Computed values

Compound; Case; Theory; Remark; Result
reaction Co(CH3C(CH2)CH3)(tmeda)Cl* → Co(tmeda)Cl* + CH3C(CH2)CH3* on Al/Co-terminated CoAl(110); tmeda: tetramethylethylenediamine; r2SCAN+rVV10//rev-vdW-DF2; "this method puts whole depositions too far uphill; a bond is so stretched that an adsorbate may be little more than its pieces; the energy of spin polarization is rev-vdW-DF2's; the slab's lower magnetic state isn't used"; reaction energy (each species adsorbed separately) -1.26 eV
amorphous Si3N4 with 4.3×10¹⁴ cm⁻² NH2 and 4.3×10¹⁴ cm⁻² NH; "reaction Ru(PhEt)(Et-chd) → Ru(PhEt)* + Et-chd (Ru(PhEt)(Et-chd) = (1-ethyl-1,4-cyclohexadiene)(ethylbenzene)ruthenium) at a full inhibitor layer of acetic acid (bound by AcOH + NH2* → C2H3O2* + NH3; 4.3 per nm²), lateral cell area: 1.16 nm²"; r2SCAN+rVV10; "not checked against measurements; a spectator ligand has slipped on or left its metal; its edge-sharing tetrahedra may be unusually reactive; one patch of a glass that a learned potential made; the separated products may be too high; the slab has a lower form"; reaction energy (from the separated reactants to the separated products) 2.21 eV
acac* + HCOOH* → Hacac* + HCOO* on Mo(111); Hacac: acetylacetone (enol), acac: acetylacetonate; optB88-vdW//rev-vdW-DF2; not checked against measurements; reaction energy (each species adsorbed separately) 0.00 eV
bond scission of adsorbed CH3CH2CHC that gives CH3CHCHC* and H* on iridium (111); -; r2SCAN+rVV10//rev-vdW-DF2; not checked against measurements; reaction energy (each species adsorbed separately) -0.06 eV
amorphous MoO3 with 4.1 OH/nm² (model of the native oxide on Mo); "reaction C4H9S* → C4H8 + SH* at a full inhibitor layer of butanethiol (bound by BuSH + OH* → C4H9S* + H2O; 4.1 per nm²), lateral cell area: 1.46 nm²"; r2SCAN+rVV10; "this method missed its lab check on layers' densities and losses; may be too low, as electrons probably enter the slab's coarsely sampled conduction band; one patch of a glass that a learned potential made"; "reaction energy (to the adsorbed products) 1.03 eV; reaction energy (to the separated products) 1.64 eV; desorption energy of the gaseous product 0.61 eV"
OH-covered Cu2O(100) (5.6 bridging OH per nm²), a model for native Cu oxide; reaction Mo(CO)6 → Mo(CO)5* + CO, lateral cell area: 1.43 nm²; rev-vdW-DF2//r2SCAN+rVV10; not checked against measurements; "reaction energy (from the separated reactants to the adsorbed products) 0.22 eV; reaction energy (from the separated reactants to the separated products) 0.43 eV; desorption energy of the gaseous product 0.21 eV"
Si44N62H26 model of a-SiN:H with 20% hydrogen content; reaction Si-N + H2O → Si-OH + H-N of one molecule with one Si-N bond, representative scissile bond of 1.71 Å, attacked Si center 4-fold coordinated by N, departing N 3-fold by Si, angled 111° and 131° from that bond; r2SCAN+rVV10; "this method missed its lab check on reaction energies; the glass is a bond-switching model; other bonds change too; the attacked bond doesn't fully break"; reaction energy (from the free gas and the empty glass, negative if favourable) 1.02 eV
a-SiBCN containing 8 at.% H (Si28B24N54C8H10 cell); reaction Si-C + H2O → Si-OH + H-C of one molecule with one Si-C bond, single site selected for low ETS, d(Si–C) = 1.82 Å, attacked Si bonded to 3 N + 1 C, leaving C to 1 B + 2 Si at θ = 106°, 133° from this bond; r2SCAN+rVV10; "this method missed its lab check on reaction energies; the glass is a bond-switching model; other bonds change too; this glass's gap and easiest reactions may be those of defects; the attacked bond doesn't fully break; counted from a lower form of the glass"; reaction energy (from the free gas and the empty glass, negative if favourable) -0.89 eV
bond scission of adsorbed Rh(CH2CHCHCH2) that gives Rh(CH2CHCHCH)* and H* on rhodium (111); -; RPBE//rev-vdW-DF2; this method puts whole depositions too far uphill; reaction energy (each species adsorbed separately) 0.11 eV
clean (111) facet of Cu; "reaction [C4H9S]* + MoCl5 → Cl* + [C4H9S]MoCl4 at a full inhibitor layer of butanethiol (bound by BuSH → C4H9S* + ½ H2; 6.1 per nm²), less one molecule per cell,, lateral cell area: 1.48 nm²"; rev-vdW-DF2//r2SCAN+rVV10; not checked against measurements; reaction energy (from the separated reactants to the separated products) -0.24 eV
amorphous phase of InGaZnO4; reaction Ga-O + HF → Ga-F + H-O of one molecule with one Ga-O bond, minimum encountered when sampling such bonds; rev-vdW-DF2 on r2SCAN+rVV10 geometries; "the same calculation in r2SCAN+rVV10 missed its lab check on reaction energies; a learned potential made the glass; the search is unsure in glasses with a metal; the attacked bond doesn't fully break"; reaction energy (from the free gas and the empty glass, negative if favourable) -1.05 eV
clean GaN(11-20) surface; "reaction Ga(CH3)3(g) → Ga(CH3)2* + CH3* (dissociative adsorption; Ga(CH3)2 goes to the N atom and CH3 to the Ga atom) at two bonded surface atoms (bare Ga and bare N), 1.14 nm² slab cell"; r2SCAN+rVV10; not checked against measurements; reaction energy (from the separated reactants to the product) -2.10 eV
bond scission of adsorbed CH2N that gives HCN* and H* on tungsten (110); -; r2SCAN+rVV10//rev-vdW-DF2; not checked against measurements; reaction energy (each species adsorbed separately) -1.12 eV
clean (0001) facet of Ru; "reaction Ta(NMe2)5 → Ta(NMe2)4* + NMe2* (Ta(NMe2)5 = pentakis(dimethylamido)tantalum) at a full inhibitor layer of aniline (bound by aniline → C6H6N* + ½ H2; 1.9 per nm²), lateral cell area: 1.57 nm²"; optB88-vdW//r2SCAN+rVV10; "not checked against measurements; a product has no bond to the surface, and might desorb"; reaction energy (from the separated reactants to the adsorbed products) -0.55 eV
NH2_ads + O_ads → NH_ads + OH_ads over PtSi(011) with Si termination (cell axes b < a < c); -; r2SCAN+rVV10//rev-vdW-DF2; "not checked against measurements; the surface itself rearranges"; reaction energy (each species adsorbed separately) 0.34 eV
the reaction TaBr* → Ta* + Br* on Al-terminated Al3Ta(110); -; optB88-vdW//rev-vdW-DF2; this method puts whole depositions too far uphill; reaction energy (each species adsorbed separately) 0.71 eV
amorphous Si2N2O (1.7 NH2/nm², 3.4 OH/nm², 3.4 NH/nm²); reaction N-H* + SiH3Me → N-SiH2Me* + H2 (SiH3Me = methylsilane), lateral cell area: 1.18 nm²; ωB97M-V//r2SCAN+rVV10; "not checked against measurements; its edge-sharing tetrahedra may be unusually reactive; one patch of a glass that a learned potential made; the slab has a lower form"; "reaction energy (from the separated reactants to the adsorbed products) -0.62 eV; reaction energy (from the separated reactants to the separated products) -0.56 eV; desorption energy of the gaseous product 0.06 eV"
dissociation of adsorbed Mo(NH3)Br3 into adsorbed Mo(NH2)Br3 and H on Mo/N-terminated β-Mo2N(001); -; r2SCAN+rVV10//rev-vdW-DF2; "this method puts whole depositions too far uphill; may include the slab's own magnetism"; reaction energy (each species adsorbed separately) -1.13 eV
CH2CHCCH(ads) → CHCHCCH(ads) + H(ads) on CoSi2(110) with mixed Co/Si termination; -; rev-vdW-DF2; not checked against measurements; reaction energy (each species adsorbed separately) -0.10 eV
surface reaction MoO2Br2* + SiI3* ⟶ MoO2Br* + SiBrI3* on the Si-terminated Mo3Si(110) slab; -; RPBE//rev-vdW-DF2; this method puts whole depositions too far uphill; reaction energy (each species adsorbed separately) 0.20 eV
H-covered Si(001)-(2×1) with rebonded SB step edges, apart from the reacting sites; "reaction C2H4(g) → C2H4* (addition to dangling bonds; one C atom bonds to each site) at two neighbouring rebonded atoms at a step's foot (bare Si and bare Si), 4.73 nm² slab cell"; HSE06-D3(BJ)//r2SCAN+rVV10; not checked against measurements; reaction energy (from the separated reactants to the product) -2.71 eV
bare anatase TiO2(101); "reaction Hf(NMe2)3* → Hf(NMe2)2* + NMe2* (further dissociation; following Hf(NMe2)4 → Hf(NMe2)3* + NMe2*; the grafted Hf is bonded to three O of the surface), 1.16 nm² cell"; rev-vdW-DF2//r2SCAN+rVV10; not checked against measurements; reaction energy 1.27 eV
surface reaction Co(CO)3_ads → Co(CO)2_ads + CO_ads over Co(0001); -; RPBE//rev-vdW-DF2; "this method puts whole depositions too far uphill; a ligand is bound by another atom than usual"; reaction energy (each species adsorbed separately) -0.21 eV
amorphous Al2O3 surface bearing 7.2 OH groups per nm²; "reaction O-H* + MoCl5 → O-MoCl4* + HCl at a full inhibitor layer of CF3C2H4SH (bound by CF3C2H4SH + OH* → C3H4SF3* + H2O; 2.7 per nm²), lateral cell area: 1.11 nm²"; optB88-vdW//r2SCAN+rVV10; "not checked against measurements; one patch of a glass that a learned potential made; other bonds change too; the slab has a lower form"; reaction energy (from the separated reactants to the separated products) -0.62 eV
TiN(111) capped by 1 ML O in the next-layer N positions, with one in three O bearing H; "reaction O-H* + Hf(NMe2)4 → O-Hf(NMe2)3* + HNMe2 (with further changes of bonds; Hf(NMe2)4 = tetrakis(dimethylamido)hafnium), lateral cell area: 0.93 nm²"; rev-vdW-DF2//r2SCAN+rVV10; "not checked against measurements; other bonds change too; the gaseous product is hardly bound there"; reaction energy (from the separated reactants to the adsorbed products) -2.70 eV
CH3N(CH3)CH2C(CH3)O(ads) → CH3N(CH3)CHC(CH3)O(ads) + H(ads) on Ni-terminated δ-Ni2Si(100) (axes b < a < c); -; optB88-vdW//rev-vdW-DF2; not checked against measurements; reaction energy (each species adsorbed separately) 0.04 eV
the reaction AlCl3* + CuI* → AlCl3I* + Cu* on Al-terminated θ-CuAl2(001); -; optB88-vdW//rev-vdW-DF2; "this method puts whole depositions too far uphill; the surface itself rearranges"; reaction energy (each species adsorbed separately) 0.37 eV
surface decomposition of SiHI2* to SiHI* + I* on the Si termination of NbSi2(10-12); -; r2SCAN+rVV10//rev-vdW-DF2; not checked against measurements; reaction energy (each species adsorbed separately) -0.95 eV
surface reaction CHCO_ads → CH_ads + CO_ads over Pt(111); -; optB88-vdW//rev-vdW-DF2; not checked against measurements; reaction energy (each species adsorbed separately) -0.95 eV
unmodified (-111) face of monoclinic-phase ZrO2; etch step HBr(g) → Br (on 1 Zr) + H (on 1 O) (HBr splitting its H-Br bond, starting over Zr and O), lateral cell area of 1.33 nm²; r2SCAN+rVV10; not checked against measurements; reaction energy (from the separated reactants to the product) -2.15 eV
dissociation of adsorbed SiH2Cl into adsorbed SiH2 and Cl on Si/Ti-terminated C54 TiSi2(131) (a < b < c setting); -; r2SCAN+rVV10//rev-vdW-DF2; not checked against measurements; reaction energy (each species adsorbed separately) -0.95 eV
formation of SiHN(C(CH3)(NCH(CH3)2))(CH(CH3)2)* and H* from SiH2N(C(CH3)(NCH(CH3)2))(CH(CH3)2)* on the CoSi(100) surface terminated by Co and Si atoms; -; RPBE//rev-vdW-DF2; not checked against measurements; reaction energy (each species adsorbed separately) 0.14 eV